Simulation summary

| Formula | Space group | Method | Result |
|---|---|---|---|
| IrNi | R-3m | r²SCAN | ρ 16.58 g/cm^3; mean nearest-neighbor separation 2.568 angstrom; lattice parameter along the a axis 2.653 angstrom; unit cell dimension c 12.37 angstrom; Ni-site bond length averaged over the 12 nearest neighbours 2.610 angstrom |
| LuAu₂AgGa₂ | P3̄m1, no. 164 | r²SCAN | ρ 12.27 g/cm^3; mean nearest-neighbor separation 2.725 angstrom; lattice parameter along the a axis 4.475 angstrom; unit cell dimension c 6.367 angstrom; Lu-site bond length averaged over the 14 nearest neighbours 3.100 angstrom |
| luzonite Ga3AlAs4 | P-43m | r²SCAN | ρ 4.884 g/cm^3; mean nearest-neighbor separation 2.453 angstrom; lattice parameter along the a axis 5.669 angstrom; As-site bond length averaged over the 4 nearest neighbours 2.455 angstrom |
| W₂TaAl | P4₂/mmc, no. 131 | r²SCAN | ρ 14.99 g/cm^3; mean nearest-neighbor separation 2.585 angstrom; lattice parameter along the a axis 5.037 angstrom; unit cell dimension c 5.024 angstrom; Ta-site bond length averaged over the 2 nearest neighbours 2.512 angstrom |
| RaAuSF | P4/nmm, no. 129 | HSE06 | ρ 8.863 g/cm^3; mean nearest-neighbor separation 2.700 angstrom; lattice parameter along the a axis 4.348 angstrom; unit cell dimension c 9.394 angstrom; Au-site bond length averaged over the 4 nearest neighbours 2.686 angstrom |
| AgPbAlTe3 | Cm | HSE06 | ρ 5.737 g/cm^3; mean nearest-neighbor separation 2.728 angstrom; lattice parameter along the a axis 14.27 angstrom; b 4.400 angstrom; unit cell dimension c 7.173 angstrom; conventional-cell β 111.3 deg |
| Pb2Si3 | R-3m | r²SCAN | ρ 5.981 g/cm^3; mean nearest-neighbor separation 2.525 angstrom; lattice parameter along the a axis 4.276 angstrom; unit cell dimension c 52.45 angstrom; Pb-site bond length averaged over the 4 nearest neighbours 2.691 angstrom |
| RbAuH₂ | R3̄m, no. 166 | HSE06 | ρ 4.530 g/cm^3; mean nearest-neighbor separation 1.968 angstrom; lattice parameter along the a axis 4.833 angstrom; unit cell dimension c 15.47 angstrom; Rb-site bond length averaged over the 6 nearest neighbours 2.943 angstrom |